First-principles data

PET-OMAD-S (machine-learned potential) predicts that cubic Laves phase LaAl2 (space group Fd-3m, no. 227) (at 4.5 GPa) (remark: without LO-TO splitting) has a highest Γ-point phonon frequency of 349 cm-1.